CaGe2O5 [P-1] was studied in r2SCAN+rVV10, where its net magnetization equals 0.0 μ_B/atom.
Ba2Ir3O8 [No. 12] was studied in DFT (r2SCAN), where its net magnetization equals 0.0 μ_B/atom.
Within r2SCAN+rVV10, PbSc2S4 [Pnma] is found to have a net magnetization of 0.0 μ_B/atom.
Na3Sn4S8 [No. 12] was studied in r2SCAN+rVV10, where its net magnetization equals 0.0 μ_B/atom.
Ti6N [No. 162] was studied in DFT (r2SCAN), where its net magnetization equals 0.0 μ_B/atom.
Within hybrid DFT (HSE06), AgIn3As2Se2 [No. 115] is found to have a net magnetization of 0.0 μ_B/atom.
Cu2HgO4 [No. 2] was studied in r2SCAN+rVV10, where its net magnetization equals 0.0 μ_B/atom.
Within DFT (r2SCAN), FeCo3Ni3 [No. 176] is found to have a net magnetization of 1.4 μ_B/atom.
Within r2SCAN+U, CrTiNbO6 [No. 102] is found to have a net magnetization of 0.0 μ_B/atom.
Within r2SCAN+U, MgCdZnMnTi4O12 [No. 1] is found to have a net magnetization of 0.0 μ_B/atom.
Within r2SCAN+rVV10, Zn2Si2As3P [No. 5] is found to have a net magnetization of 0.0 μ_B/atom.
B1 ScAs was studied in DFT (r2SCAN), where its net magnetization equals 0.0 μ_B/atom.